Computed values

We ran r2SCAN+D3(BJ) on trigonal Mo2VSe4Te2 (P3m1) (remark: doubtful: it includes the strain energy of another functional's geometry) and found that its formation energy per atom is -0.6 eV atom⁻¹. When monoclinic NiAg5In4 (C2/m) is calculated with optB88-vdW, the density of states N(E) averaged over approximately E_F ± 0.2 eV is 0.436 states/eV per atom. When Ti8MgPdZn2 (I4/mmm) is calculated with r²SCAN, the density of states N(E) averaged over approximately E_F ± 0.4 eV is 0.802 states/eV per atom. We ran HSE06 on MoCo7 (P-6m2) and found that its calculated E_gap is 0.0 eV. We ran r2SCAN+rVV10 on orthorhombic C8H6Br2N2 (Pca2_1) and found that its conduction-band effective mass is 1.68 m₀. When monoclinic Ta2MoGe2Si4 (C2) (at 6 GPa) is calculated with r²SCAN, the maximum distance from Mo to its first-shell neighbors is 2.824 Å and the ΔV/V is -2.951 %. We ran M11-L on orthorhombic VRuCoSi3 (Pmm2) and found that its density of states N(E) averaged over approximately E_F ± 0.2 eV is 0.524 states/eV per atom. When rhombohedral NbTaCo3Ir (R3m) is calculated with PBEsol, the density of states N(E) averaged over approximately E_F ± 0.2 eV is 1.488 states/eV per atom, the spin polarisation near the Fermi level is -5.74 % and the largest local spin magnetic moment μ_spin is 0.201 μ_B. We ran r2SCANh on Sn3HfS3Se5 (P3m1) (-1% biaxial strain in the (0001) plane) and found that its calculated E_gap is 1.4 eV. When tetragonal ordered Mg0.5Hg0.5GeP2 (I-4) (+2.4% uniaxial strain along [001]) is calculated with PBEsol, the reciprocal of the direction-averaged inverse hole effective mass is 0.190 m₀, the median photon energy of the optical transitions is 3.378 eV, the strain energy is 2.107 meV/atom and the applied uniaxial stress (σ > 0 for tension) is 1.355 GPa. When tetragonal Li2BaNb2O7 (I4/mmm) is calculated with GW (G0W0 from r2SCAN), the calculated E_g (direct) is 3.358 eV. When tetragonal CuAuSn (I4/mmm) (+2% biaxial strain in the (001) plane) is calculated with r2SCAN+SOC, the density of states N(E) averaged over approximately E_F ± 0.2 eV is 0.302 states/eV per atom and the average in-plane stress (tensile positive) is 1.966 GPa. When hexagonal VSe (P6_3/mmc) (+2.4% uniaxial strain along [1-100], other dimensions held) is calculated with PBEsol+DMFT (remark: not the ground state), the calculated E_gap is 0.7 eV. When Lu2InSi2 (Immm) is calculated with LDA, the density of states N(E) averaged over approximately E_F ± 0.2 eV is 0.444 states/eV per atom. When tetragonal Hf5Au3 (P4/mmm) is calculated with PBEsol, the density of states N(E) averaged over approximately E_F ± 0.2 eV is 0.719 states/eV per atom. When monoclinic PdNb2Se6 (C2/m) is calculated with SG4, the calculated E_gap is 0.0 eV. We ran optPBE-vdW on CdMg2ZnS4 (P3m1) and found that its minimum optical phonon frequency ω_min at the Γ point (imaginary modes negative) is 38.42 cm-1. We ran PBEsol on CrAl (Pm-3m) (remark: not the ground state) and found that its cell volume per atom is 14 Å^3/atom. When rhombohedral ordered Ba0.5Sr0.5TlI3 (R3) is calculated with HSE06, the calculated E_g (direct) is 4.381 eV, the reciprocal of the direction-averaged inverse hole effective mass is 0.946 m₀ and the median photon energy of the optical transitions is 6.662 eV. We ran SevenNet-l3i5 (machine-learned potential) on orthorhombic Y2GaAl4Si (Amm2) (remark: doubtful: it relaxed to a cell whose proportions differ from the given one's by over 8%) and found that its modulus of rigidity (Hill average) is 28.25 GPa, its Young's modulus (Voigt–Reuss–Hill average) is 75.99 GPa, its Voigt-Reuss-Hill Poisson ratio ν_VRH is 0.345, its longitudinal wave speed c_L in a polycrystal is 5.357 km s⁻¹, its transverse elastic wave velocity in the polycrystal is 2.606 km s⁻¹ and its Debye temperature from elastic constants is 325.9 K. We ran WC on In4PAs2Sb (P-4m2) (remark: doubtful: it includes the strain energy of another functional's geometry) and found that its formation energy per atom is -0.2 eV atom⁻¹. When monoclinic ScInCS (P2/m) (+0.5% uniaxial strain along [001]) is calculated with r²SCAN, the calculated E_gap is 0.0 eV. We ran SevenNet-0+D3(BJ) (machine-learned potential) on rhombohedral ScInGaAlSe6 (R3) and found that its minimum optical phonon frequency ω_min at the Γ point (imaginary modes negative) is 37.52 cm-1. We ran HSEsol on triclinic C7H9NO2Se (P1) and found that its calculated E_gap is 5.2 eV.